With GFN1-xTB (tight binding), we obtain for In3P2As [Pmm2, no. 25] (-1% equibiaxial strain in (001)) a ΔE vs. the undeformed cell of 1.148 meV/atom and a half-trace of the in-plane stress tensor (compression negative) of -0.679 GPa.
With PET-MAD-S 1.6+D3(BJ) (machine-learned potential), we obtain for ordered Si0.5Ge2.5N4 [Pm, no. 6] ([010], [001] shear strain component = +1.5%) a ΔE vs. the undeformed cell of 0.635 meV/atom and a tangential stress of 1.147 GPa.
Calculations on Ge2CO2 [I-4m2, no. 119] (-1% equibiaxial strain in (001)) with PBE+D3(BJ) yield a ΔE vs. the undeformed cell of 2.176 meV/atom and a half-trace of the in-plane stress tensor (compression negative) of -2.810 GPa.
With DFT-PBE, we obtain for BaB6 [Pm-3m, no. 221] (-3.6% equibiaxial strain in (110)) a ΔE vs. the undeformed cell of 34.62 meV/atom and a half-trace of the in-plane stress tensor (compression negative) of -14.76 GPa.
With SevenNet-0 (machine-learned potential), we obtain for WZ AlAs (-3% equibiaxial strain in (0001)) a ΔE vs. the undeformed cell of 19.38 meV/atom and a half-trace of the in-plane stress tensor (compression negative) of -4.478 GPa.
With DFT (LDA), we obtain for Hf2WTaO8 [Cmmm] (-3% biaxial strain in the (001) plane) (remark: doubtful) a ΔE vs. the undeformed cell of 23.94 meV/atom.
Calculations on ordered CsSn0.5Ge0.5I3 [P4/m, no. 83] (-1% [001] uniaxial strain) with DFT-PBE (remark: doubtful) yield a ΔE vs. the undeformed cell of 0.453 meV/atom.
Calculations on Co2Cu [P-3m1, no. 164] (+1.5% equibiaxial strain in (0001)) with PET-OMat-S (machine-learned potential) yield a ΔE vs. the undeformed cell of 5.704 meV/atom and a half-trace of the in-plane stress tensor (compression negative) of 5.287 GPa.
Calculations on ordered ScIn0.5Ga0.5O3 [R3, no. 146] (-1.5% equibiaxial strain in (10-10)) with DFT-PBE yield a ΔE vs. the undeformed cell of 4.539 meV/atom and a half-trace of the in-plane stress tensor (compression negative) of -3.993 GPa.
With DFT-PBEsol, we obtain for MgZn2O3 [I-4m2] (+1.2% biaxial strain in the (001) plane) a ΔE vs. the undeformed cell of 0.984 meV/atom and a half-trace of the in-plane stress tensor (compression negative) of 1.099 GPa.
Calculations on Sr2HfRuO6 [I4/m, no. 87] (uniaxially strained by +2.4% along [100], zero transverse strain) with SevenNet-l3i5 (machine-learned potential) yield a ΔE vs. the undeformed cell of 5.479 meV/atom and a uniaxial normal stress (compression negative) of 5.473 GPa.
Calculations on B20 CoSi [P2_13, no. 198] (+0.8% equibiaxial strain in (111)) with DFT-PBEsol yield a ΔE vs. the undeformed cell of 1.836 meV/atom and a half-trace of the in-plane stress tensor (compression negative) of 3.542 GPa.